{"formula": "K5SrCaP3", "sg": "I-4m2", "xc": "GGA-PBEsol", "remark": "doubtful: the cell and its end members may not have kept one structure", "energy of mixing from K5Ca2P3 and K5Sr2P3 in the I4/mmm structure [meV/atom]": 5.380}